DFT results

| crystal | theory | remark | Em of the substitutional W–Rh vacancy pair along [001] [eV] | Em of the substitutional W–Rh vacancy pair along [1-20] [eV] | W interstitial(cy) migration barrier along [001] [eV] | W interstitial(cy) migration barrier along [1-20] [eV] |
|---|---|---|---|---|---|---|
| W grain-boundary diffusion in fcc Rh along the Σ5 (210)[001] symmetric tilt boundary | r2SCAN meta-GGA | this method missed its lab check | 1.41 | 1.66 | 1.04 | 1.47 |